| Crystal | Symmetry | Case | Theory | Remark | Result |
|---|---|---|---|---|---|
| acidic hydrolytic cleavage of the Hf-O bond joining HfF3 and OSi(OH)3 by H3O⁺ in aqueous solution, as a cluster model of hafnium silicate | - | extra explicit H2O: 3, etchant: 1 mol/L, reaction type: hydrolysis | LC-ωPBE-D3(BJ)/SMD//B3LYP-D4 | this method missed its lab check; includes the metal's uptake of water; the metal may hold too few waters; forms with a further bridge, which can be much lower, were left out | transition-state Gibbs energy with respect to the separated reactants (Hf–O scission, 25 °C) -29.5 kJ mol⁻¹ |
| α-cristobalite SiO2(101) with a single-silanol surface concentration of 4.9 × 10¹⁴ cm⁻² | - | reaction Si-O-H* + AlMe3 → Si-O-AlMe2* + CH4 (next cycle's ligand exchange; following O-H* + SiCl4 → O-SiCl3* + HCl and then O-SiCl3* + H2O → O-SiCl2(OH)* + HCl and then O-SiCl2(OH)* + H2O → O-SiCl(OH)2* + HCl and then O-SiCl(OH)2* + H2O → O-Si(OH)3* + HCl; the grafted Si is bonded to one O of the surface), periodic cell with a 1.63 nm² cross section | HSE06-D3(BJ)//r2SCAN+rVV10 | - | theoretical HOMO–LUMO gap of the thin slab before reaction (including surface states) 7.65 eV; pre-reaction HOMO level of the slab relative to E_vac -8.90 eV; vacuum-aligned lowest empty level of the slab before the surface reaction -1.25 eV; theoretical electronic gap of the thin slab model with its surface states in the TS structure 5.80 eV; theoretical HOMO–LUMO gap of the thin slab after reaction (including surface states, any gaseous by-product removed) 5.72 eV; E_HOMO − E_vac of the slab after the reaction step with any gaseous product removed -7.26 eV |
| clean AlN(10-10) surface | - | Al atom (in C4H10Al; bonded to 2 C, and to 2 N of the surface) of reacted AlEt3 (split into C4H10Al (on Al and N) and C2H5 (on Al)), surface coverage 1.08 nm⁻² | r2SCAN+rVV10 | other products may be lower | distance from Al to its nearest bonded C neighbour 1.98 Å; maximum Al–C bond length 2.17 Å; minimum adsorbate–substrate bond length d(Al–N) 1.92 Å; longest adsorbate–surface Al–N bond 1.99 Å; height relative to the topmost heavy atom of the surface before adsorption 1.4 Å |
| cubic Y2O3 | Ia-3 | N on O's site next to a vacancy of O, charge +2, spin 1/2, about C1 symmetry, nucleus: O with 4 Y at 2.24 to 2.34 Å, 3.23 Å from the atom with the most spin | r2SCAN on HSE06 geometries | - | nuclear quadrupole coupling constant of ¹⁷O -0.66 MHz; atomic spin population (Voronoi partitioning) 0.009 electrons |
| homogeneous gas reaction in which Ti(CH3)F3 and Al(CH3)3 swap ligands to yield Ti(CH3)2F2 and Al(CH3)2F | - | - | collision-limit rate theory on PBE0-D3(BJ)//ωB97X-D3(BJ) | not checked against measurements; no saddle was found, and the real rate may be far lower | decadic logarithm of an upper limit on the reaction rate constant in cm³ per molecule per second at 100 °C in the high-pressure limit -10.1; decadic logarithm of an upper limit on the reaction rate constant in cm³ per molecule per second at 200 °C in the high-pressure limit -9.8; decadic logarithm of an upper limit on the reaction rate constant in cm³ per molecule per second at 300 °C in the high-pressure limit -9.7; decadic logarithm of an upper limit on the reaction rate constant in cm³ per molecule per second at 400 °C in the high-pressure limit -9.6 |
| α-Al2O3 | R-3c | C on Al's site next to Zn on Al's site, charge -1, spin 1/2, about C1 symmetry, nucleus: Al with 6 O at 1.76 to 2.22 Å, 3.21 Å from the atom with the most spin | DD-PBE0 on HSE06 geometries | - | ²⁷Al quadrupolar coupling constant 9.70 MHz; atomic spin population (Voronoi partitioning) 0.006 electrons |
| 4H-SiC | - | defect pair of B substituting for C and Ge substituting for Si (B_C–Ge_Si), 4H polytype, charge 0, spin 1/2, on the hexagonal site of Si and the quasi-cubic site of C, about C1 symmetry, nucleus: Si with 3 C at 1.87 to 1.90 Å and 1 B at 1.98 Å, 1.98 Å from the atom with the most spin | DD-PBE0 on HSE06 geometries | - | atomic spin population (Voronoi partitioning) 0.082 electrons |
| Te-site-doped CdTe (F-43m) with 2.3×10²⁰ I atoms per cm³ (1.56% of that sublattice) | - | regular array of uncharged dopant atoms, r2SCAN+rVV10-optimized cell of the undoped host, spin-orbit effects omitted | LAK on r2SCAN geometries | not checked against measurements | ε_F − ε_c for the undoped host with a jellium background at matched electron concentration 0.747 eV |
| cleavage of the Si-N bond of SiF3-N(SiH3)2, a silicon nitride model cluster, by H₂O with acetic acid assistance in water | - | 1 M etchant, 3 more waters treated explicitly, associative channel | PBE0-D3(BJ)/SMD//B3LYP-D4 | this method missed its lab check | reactant-complex free energy at 25 °C, referenced to the free reactants 31.8 kJ mol⁻¹; ΔG_TS1 relative to the sum of the isolated reactants (Si–O bond making, T = 25 °C) 41.6 kJ mol⁻¹; free-energy difference at 25 °C (first intermediate, an adduct, minus separated reactants) 5.0 kJ mol⁻¹; second-intermediate free energy referenced to the free reactants (adduct, 25 °C) 6.0 kJ mol⁻¹; TS3 free energy referenced to the free reactants (H transfer, 25 °C) 22.7 kJ mol⁻¹; free energy of adduct intermediate IM3 with respect to the isolated reactants at 25 °C 12.5 kJ mol⁻¹ |
| MgAl2O4 | Fd-3m | spinel structure, in shear on (111) along [1-10], other stresses relaxed | DFT (PBEsol) | past the first instability in r2SCAN | Cauchy shear stress at 45.5% shear strain 16.9 GPa |
| amorphous In-Ga-Zn-O (In:Ga:Zn = 1:4:1) | - | Ga atom (bonded to 5 O; 3.61 Å from the defect) at interstitial H (charge +1; as a hydroxyl; nearest metals Ga at 2.4 Å, Zn at 2.5 Å, Ga at 3.1 Å, Ga at 3.2 Å and Ga at 3.3 Å) | r2SCAN meta-GGA | such values missed their lab check; a learned potential made the glass; includes a lasting rearrangement of the glass | gallium-71 quadrupolar coupling C_Q 7.5 MHz; η (EFG) 0.19 |
| TiO2 | P4_2/mnm | rutile structure, shear on the (010) plane in the [001] direction, remaining stresses relaxed to zero | r2SCAN meta-GGA | past the first instability in r2SCAN | strain normal to the shear plane at 38.5% shear strain 6.8 % |
| amorphous oxide of In and Ga in the atomic ratio 1:1 | - | O atom (bonded to 2 In and 2 Ga; to 1 In and 2 Ga without the defect; 2.59 Å from the defect) at interstitial H (charge -1; as H on metal; nearest metals Ga at 1.6 Å, In at 2.0 Å, Ga at 2.7 Å, In at 2.7 Å and Ga at 3.3 Å) | HSE06 on r2SCAN geometries | such values missed their lab check; a learned potential made the glass; usually not the lowest form at this charge | oxygen-17 quadrupolar coupling C_Q -2.07 MHz |
| wurtzite-structure AlN containing 16.7 at.% magnesium and 16.7 at.% titanium relative to total cations | - | (0001) thin film, in-plane biaxial strain +2%, one Al32Mg8Ti8N48 quasirandom supercell, homogeneous ferroelectric switching along the path through the planar h-BN-like configuration | r2SCAN+rVV10 | not checked against measurements | polarization switching barrier 123.7 meV per formula unit; E_reversed − E_initial (dopants fixed in place) -1.7 meV per formula unit; ½ΔP on switching, c-axis component 112.6 μC/cm² |
| wurtzite GaN | P6_3mc | defect pair of Ge substituting for Ga and Mn substituting for Ga (Ge_Ga–Mn_Ga), M_tot = 4 μ_B at q = +1, M_tot = 5 μ_B at q = 0 | HSE06 hybrid DFT | such barriers missed their lab check, and real ones can be far lower | classical activation energy for electron capture at charge +1, from the CC diagram 0.54 eV; non-radiative electron-capture barrier by Marcus theory, starting from charge state +1 0.64 eV; Marcus barrier for hole capture in charge state 0 0.10 eV |
| LiF (100) | - | ligand transfer F* + Sn(CH3)4 → CH3* + SnF(CH3)3, which hands CH3 to a top Li atom (originally bonded to 5 F), lateral cell area of 1.18 nm² | r2SCAN+rVV10 | - | change in zero-point energy from the adsorbed state to the transition state -0.01 eV; ZPE(TS) − ZPE(separated reactants) -0.02 eV; ΔZPE_ads (before reaction) 0 eV; zero-point contribution to the reaction energy with reactants and products both at infinite separation -0.06 eV |